First-principles data

| Compound | Case | Theory | Remark | Result |
|---|---|---|---|---|
| W (110), bare | reaction [S]* + Hf(OtBu)4 → OtBu* + [S]Hf(OtBu)3* (Hf(OtBu)4 = tetrakis(tert-butoxo)hafnium) at a full inhibitor layer of butanethiol (bound by BuSH → C4H9* + S* + ½ H2; 2.7 per nm²), slab cell with a surface area of 1.48 nm² | rev-vdW-DF2//r2SCAN+rVV10 | not checked against measurements | transition-state energy relative to the separated reactants 2.15 eV; surface reaction barrier starting from the adsorbed state 2.95 eV; reaction energy from the separated reactants to the adsorbed products 1.68 eV; energy of the separated products relative to the separated reactants 4.81 eV |
| isolated Cl⁰–Mn⁰ atom pair | lowest state found, E(AB) − E(A) − E(B) | scalar-relativistic MP2 | not checked against measurements; less sure, as one determinant describes the pair poorly | energy relative to the separated atoms at R = 1.5 Å 5.301 eV; energy relative to the separated atoms at R = 1.6 Å 2.416 eV |